First-principles data

trigonal actinium(III) oxide (space group P-3m1), at 16 GPa by DD-r2SCANH => computed bandgap energy 6.0 eV
tetragonal AgBaGe3 (space group I4mm) by DFT (PBEsol) => minimum optical phonon frequency ω_min at the Γ point (imaginary modes negative) 80.98 cm-1